* Co₂Ni₁₃ (P-1, #2), (03-1)-oriented surface: r²SCAN surface energy 2.2 J m-2
* CdZn2S3 (Cc): r²SCAN ΔHf -0.9 eV atom⁻¹